First-principles data

## Al2Te3 in Cc
derived from HSE06, and from the study of doping limits (r²SCAN+rVV10, against HSE06's band edges) results
energy difference between the n-type and p-type doping limits: 2.07 eV

## FrGaTe2 in I4/mcm
r²SCAN+rVV10 results
average surface energy of the equilibrium crystal shape: 0.25 J/m^2
Wulff shape flatness: 1
particle elongation (Gibbs–Wulff construction): 1.14
sphericity of the equilibrium crystal shape: 0.95
ΔEf (5 nm particle): -0.736 eV/atom

## Zr2Si2AsSe in P4/nmm
r2SCAN meta-GGA results
average surface energy of the equilibrium crystal shape: 0.44 J/m^2
surface area fraction of the dominant form on the equilibrium crystal shape: 78 %
Wulff shape flatness: 7.08
particle elongation (Gibbs–Wulff construction): 1
sphericity of the equilibrium crystal shape: 0.53
ΔEf (5 nm particle): -0.906 eV/atom

## MnCrO4 in Cmcm
r²SCAN+U results
formation energy from the elements: -1.89 eV/atom

## ScSbO3 in P-31c
r²SCAN+rVV10 results
self-trapped hole level depth: 0.69 eV
hole self-trapping energy: 0.03 eV

## Ti5Ge4(121) slab in Pnma
r2SCAN meta-GGA results
surface energy: 1.82 J/m^2

## ScZr2Co3Sb3 in Imm2
r2SCAN meta-GGA results
G: 70 GPa
Young's modulus E: 178 GPa

## PbSc2Te4 in R-3m
HSE06+D3 results
calculated energy gap: 0.77 eV

## Zr4Ti3Ge2C6 in P63/mmc
r2SCAN meta-GGA results
formation energy from the elements: -0.82 eV/atom

## BaV8O21 in P-1
the study of doping limits (r²SCAN, against HSE06's band edges) results
p-type doping limit relative to the valence band maximum: 2.18 eV

## RbNbOBr4 in C2
r²SCAN+rVV10 results
G: 13 GPa
Young's modulus E: 31 GPa

## IrSiTe in C2/c
r²SCAN+rVV10 results
calculated density: 9.99 g/cm^3
E_hull (compound itself excluded from the hull): 33 meV atom⁻¹
cohesive energy: 5.49 eV/atom

## Co10Sb3 in P6_3/mmc
r2SCAN meta-GGA results
net magnetic moment μ: 1.33 μB per atom

## Ta3Co6Ga2Al in Immm
r2SCAN meta-GGA results
formation energy from the elements: -0.41 eV/atom

## NiV2O6 in C2/c
r²SCAN+U results
calculated density: 3.61 g/cm^3
E_hull (compound itself excluded from the hull): 1 meV atom⁻¹

## Hf2Ta2C3As in P6_3/mmc
DFT (PBEsol) results
incompressibility: 247 GPa

## NaGaGeO4 in I-4
r2SCAN meta-GGA results
calculated density: 3.78 g/cm^3
E_hull (compound itself excluded from the hull): 15 meV atom⁻¹
cohesive energy: 4.71 eV/atom

## CaMg2Zr3N6 in R3m
an optimally tuned hybrid (PBE-based, with a spin-orbit correction) results
calculated Eg,dir − Eg,fund (OT hybrid functional): 0.56 eV

## PX-phase PbTiO3, aluminum-on-titanium substitution (AlTi)
r²SCAN, against HSE06's band edges results
acceptor level above the VBM: 0.85 eV
depth of the deepest CTL from the closest band edge: 0.85 eV

## Ca9Sb2(BO3)3As in P6_3/mmc
r2SCAN meta-GGA results
incompressibility: 68 GPa

## Ba3Al2As4 in Pnma
HSE06 hybrid DFT results
calculated energy gap: 1.75 eV

## CsLiAl4Sb2Te4 in Imm2
optB86b-vdW results
formation energy from the elements: -0.55 eV/atom

## Ba4Sn3O10 in Cmce, potassium-on-barium substitution (KBa)
r²SCAN, against HSE06's band edges results
depth of the deepest CTL from the closest band edge: 1.09 eV
acceptor transition level of the dopant relative to the valence-band maximum: 1.09 eV

## Ca8Ga12O25(O2) in R3m, start: r²SCAN
GW (G0W0@r²SCAN) results
calculated energy gap: 5.61 eV